Calculated properties

[rev-vdW-DF2] pristine Al(111), ordered monolayer of the sulfonic acid C8H18O3S (R-SO3H → RSO3* + ½ H2, R = octyl), packing density 4.84 molecules/nm², 1 per supercell (remark: this kind of calculation missed its lab check; such changes were mostly too negative; a thicker slab binds a little more weakly): ΔΦ = -1.96 eV
[RPBE//r2SCAN+rVV10] initially bare wurtzite-structure ZnO(10-10) in which each of 4.5 O per nm² has been replaced by 2 Br, reaction O(surface) + 2 HBr(g) → 2 Br(surface) + H2O(g), cell area 1.34 nm² (remark: not checked against measurements; a rebuilt layer, which a real surface needn't reach): mean energy of reaction for raising the coverage from 3.0 per nm² to this value = -1.20 eV
[RPBE//rev-vdW-DF2] Cu(dmap)2 adsorbed on Al/Cu-terminated θ-CuAl2(101), dmap: 1-dimethylamino-2-propoxide (remark: the same calculation in rev-vdW-DF2 missed its lab check; a bond is so stretched that an adsorbate may be little more than its pieces; some starts fell apart, so it may be short-lived): adsorption energy E_ads (negative = bound) = -2.34 eV, formation energy referenced to solid Cu and gas-phase CH4, H2O, NH3 and H2 = 10.75 eV
[HSE] diamond cubic Si (space group Fd-3m), interstitial Ti, charge 0, spin 1, about C3v symmetry, nucleus: Si with 4 Si at 2.36 Å, 5.96 Å from the atom with the most spin, mean of 3 alike (remark: the ground state is unsure): atomic spin population (Voronoi partitioning) = -0.001 electrons, s-orbital spin population in the atom's PAW sphere = -0.001 electrons
[PBEsol on r2SCAN geometries] Re-for-Ta substitution in amorphous Ta50Si20N30, average over sites (remark: not checked against measurements; a learned potential made the glass): site-substitution energy against elemental bulk Re and Ta = 1.35 eV
[HSE] rhombohedral Bi2Se3 (space group R-3m), As on Se's site, on the 6c site with 3 Bi neighbours at a mean 2.85 Å, with the pure elements as reservoirs (remark: not checked against measurements): midgap formation energy = 1.26 eV, stable charge state q at midgap E_F = -1 e, defect formation energy ΔH_D,q (q = -1, E_F = E_V) = 1.68 eV
[rev-vdW-DF2] adsorbed layer of Ni atoms on Al-terminated Ni2Al3(10-11), A = 1.21 nm²: work function of the adsorbate-covered surface at 0.8 per nm² = 3.97 eV, mean net charge per adsorbate from Bader analysis, coverage 0.8 per nm² = -1.87 e, work function of the adsorbate-covered surface at 4.1 per nm² = 4.47 eV, mean net charge per adsorbate from Bader analysis, coverage 4.1 per nm² = -1.48 e, work function of the adsorbate-covered surface at 6.6 per nm² = 4.47 eV, mean net charge per adsorbate from Bader analysis, coverage 6.6 per nm² = -1.38 e
[DD-PBE0] F-for-O substitution in amorphous In-Zn oxide with 1 In to every 3 Zn, O site, d(O–Zn) = 1.95, 1.99, 2.04 Å and d(O–In) = 2.08 Å in the defect-free cell (remark: a learned potential made the glass; not checked against measurements; one site in one model; one of its charges may have a lower form; may include the glass's own relaxation; the ion has left its site, so it's more like an interstitial near a neutral vacancy; includes a lasting rearrangement of the glass): (+/-) defect level below the bottom of the conduction band = -0.69 eV